First-principles data

crystal & system & method & remark & result \\
\hline
NiCl$_2$ (10$\bar{1}$4) & ligand transfer Cl* + Sn(acac)2 → acac* + SnCl(acac), which hands acac to a top Ni atom (originally bonded to 5 Cl), in-plane supercell area: 1.44 nm2 & r2SCAN+rVV10 & this method missed its lab check on barriers; a lower path may exist; crowded by its periodic images; no saddle was found; the barrier may be largely the molecule's release from another site & E(TS) − E(adsorbed state) 1.25 eV \\
m-HfO$_2$($\bar{1}$11) fluorinated to 18.3 F per nm² & ligand transfer F* + SiH4 → H* + SiH3F, which hands H to a top Hf atom (originally bonded to 5 F and 3 O), in-plane supercell area: 1.31 nm2 & HSE06-D3(BJ)//r2SCAN+rVV10 & r2SCAN+rVV10 missed its lab check on barriers; the starting site has a lower form; the surface is metastable, as it has a lower form & E(TS) − E(adsorbed state) 1.07 eV; energy of the TS referenced to the separated reactants 0.72 eV; reverse barrier height referenced to the adsorbed products 0.06 eV \\
H-covered Si(111) & reaction GeH3SiH3(g) + H* → GeH3* + SiH4(g) (exchange with a surface group; the molecule's Ge atom gives one of its own H atoms to the leaving group, and takes the surface's) at a surface Si atom, 1.15 nm² cell & RPBE//r2SCAN+rVV10 & not checked against measurements & E$_{act}$ (adsorbed reactants → TS) 1.52 eV; E(TS) − E(separated reactants) 1.65 eV; reverse activation barrier E$_a$,r with respect to the adsorbed products 1.61 eV; overall barrier E$_b$ (biggest climb from any state to a downstream state, up to and including desorption) 1.65 eV \\
low quartz SiO$_2$(10$\bar{1}$0) with 7.6 vicinal silanols per square nanometre & etch step (*O)SiF3 + HF(g) + HF(g) → *OH + HF(g) + SiF4(g) (HF breaking the last Si-O back bond, with a second HF as the proton's relay; once the site has reacted with 2 HF), lateral cell size: 1.31 nm² & RPBE//r2SCAN+rVV10 & r2SCAN+rVV10 missed its lab check on barriers; a higher saddle may lie on the way; the saddle covers only a later part of the step & E$_{act}$ (adsorbed reactants → TS) 2.39 eV; ΔE‡ measured from the separated reactants 1.74 eV \\
a-SrTiO$_3$ & reaction Sr-O + H2 → Sr-H + H-O of one molecule with one Sr-O bond, at one 2.54 Å bond chosen for a low-lying TS, where the attacked Sr has 7 O neighbors and the leaving O has 1 Ti and 3 Sr, at 100°, 104° and 146° to the bond & r2SCAN+rVV10 & barely checked against measurements; a learned potential made the glass; other bonds change too; probably about 0.2 eV too low, to judge by coupled cluster on molecules; the search is unsure in glasses with a metal; reducing the cations instead may be far more favourable; includes the molecule's move from another atom, where it may react more easily; the attacked bond doesn't fully break & energy barrier relative to the most stable pre-reaction complex at the bond 0.24 eV \\
H-covered Ge(111) with one adatom bound to each topmost Ge & etch step (*Ge)3GeH + MeOH(g) → (*Ge)3Ge(OCH3) + H2(g) (MeOH replacing H), lateral cell size: 1.25 nm² & HSE06-D3(BJ)//r2SCAN+rVV10 with a ωB97M-V cluster correction & r2SCAN+rVV10 missed its lab check on barriers & E$_{act}$ (adsorbed reactants → TS) 1.87 eV; ΔE‡ measured from the separated reactants 1.67 eV; reverse activation barrier with respect to the adsorbed final state 1.82 eV; max(E$_{later}$ − E$_{earlier}$) over all pairs of states on the reaction pathway, desorption included 1.87 eV \\
chlorinated α-Al$_2$O$_3$(0001) with 5.1 terminal Cl and 5.1 bridging OH per nm² & reaction O-H* + WF6 → O-WF5* + HF (first ligand exchange), computational cell spanning 1.37 nm^2 & HSE06-D3(BJ)//r2SCAN+rVV10 & r2SCAN+rVV10 missed its lab check on barriers; a higher saddle may lie on the way; a lower path may exist; other bonds change too & activation energy (from an intermediate) 2.99 eV; E(TS) − E(separated reactants) 2.53 eV; backward barrier from an intermediate 2.48 eV; overall barrier E$_b$ (biggest climb from any state to a downstream state, up to and including desorption) 2.99 eV \\
bixbyite-structure In$_2$O$_3$(111) surface hydroxylated with 3.4 bridge-bonded OH per nm² & reaction O-ZnMe* + H2O → O-Zn(OH)* + CH4 (co-reactant's ligand exchange; following O-H* + ZnMe2 → O-ZnMe* + CH4; the grafted Zn is bonded to one O and one OH of the surface), 1.78 nm² simulation cell & HSE06-D3(BJ)//r2SCAN+rVV10 & r2SCAN+rVV10 missed its lab check on barriers & barrier height referenced to the adsorbed state 1.46 eV; apparent barrier referenced to separated reactants 0.44 eV; E$_b$,rev referenced to the adsorbed products 1.02 eV \\
AlN (10$\bar{1}$0) facet with one Al–NH$_2$ bond per top Al and one N–H bond per top N & reaction N-H* + N-Al(NH2)2* → (N)2Al(NH2)* + NH3 (condensation; following N-H* + AlMe3 → N-AlMe2* + CH4 and then N-AlMe2* + NH3 → N-AlMe(NH2)* + CH4 and then N-AlMe(NH2)* + NH3 → N-Al(NH2)2* + CH4; the grafted Al is bonded to one N and one NH2 of the surface), computational cell spanning 0.93 nm^2 & rev-vdW-DF2//r2SCAN+rVV10 & not checked against measurements; may be largely strain & energy barrier 0.53 eV; reverse activation barrier E$_a$,r with respect to the adsorbed products 0.24 eV \\
clean β-Ga$_2$O$_3$(010) surface & etch step CF3I(g) → CF3 (on 1 O) + I (on 2 Ga), with the surface's Ga-O formed, and Ga-O and Ga-O parted (CF3I breaking its C-I bond), lateral cell size: 1.37 nm² & RPBE//r2SCAN+rVV10 & not checked against measurements; the surface is metastable, as it has a lower form & E$_{act}$ (adsorbed reactants → TS) 1.71 eV; ΔE‡ measured from the separated reactants 1.56 eV; reverse activation energy 4.02 eV \\
β-Si3N4(0001) with 6.0 NH2 and 6.0 NH per nm² & reaction N-SiH(NMe2)2* + NH2 → N-SiH(NH2)(NMe2)* + NMe2 (ligand's substitution by a radical; following N-H* + SiH(NMe2)3 → N-SiH(NMe2)2* + HNMe2; the grafted Si is bonded to one NH of the surface), 1.50 nm² cell & HSE06-D3(BJ)//r2SCAN+rVV10 & not checked against measurements; a barrierless path may exist; an electron probably moves on adsorption; the surface has already gained unpaired spins & barrier height referenced to the adsorbed state 0.45 eV \\
otherwise bare InN(10$\bar{1}$0) & reaction SiH3* → SiH2* + H* (decomposition of an adsorbed fragment; the group's H moves to a surface N atom that is two bonds from its site, and its Si atom bonds to a surface In atom that is three or more bonds from its site) at two bonded surface atoms (In-H and N-SiH3), 1.61 nm² simulation cell & RPBE//r2SCAN+rVV10 & r2SCAN+rVV10 missed its lab check on barriers & energy barrier 1.12 eV \\